Simulation summary

freestanding (101)-oriented HfO2 thin film 8 cation layers thick, cut from the ferroelectric orthorhombic Pca2_1 phase, polar axis ∥ c, biaxial strain ε = -1.5%, uncapped, P+ and P− faces as in the as-cut film; one-shot HSE06 on r2SCAN+rVV10 orbitals and geometries (remark: not checked against measurements; the film left that phase as it relaxed, and what it became depends on the search; the k-mesh can miss a band edge); ionization energy at the positive polar face: 7.68 eV; ionization potential of the negatively polarized surface: 7.68 eV; Eea (positively polarised face): 2.07 eV; EA of the negatively polarized surface: 2.07 eV; calculated electronic band gap (counting any surface states): 5.61 eV
isolated slab with 7 metal-atom layers built from bulk P21/c ZrO2 in the (110) orientation, zero adsorbate coverage; one-shot HSE06 on r2SCAN+rVV10 orbitals and geometries (remark: this method missed its lab check; the k-mesh can miss a band edge); IP (bulk VBM, higher-vacuum-level side): 6.91 eV; IE from the bulk valence band edge (lower-E_vac face): 6.85 eV
a free-standing (010) film of 8 cation layers cut from polar orthorhombic (Pca21) Hf0.5Zr0.5O2, polar axis c, Hf and Zr in alternate planes, bare; r2SCAN+rVV10 (remark: not checked against measurements; the k-mesh can miss a band edge); ionisation energy (mean of both faces): 7.40 eV; electron affinity referenced to the mean vacuum level of the two surfaces: 3.21 eV; calculated electronic band gap (counting any surface states): 4.19 eV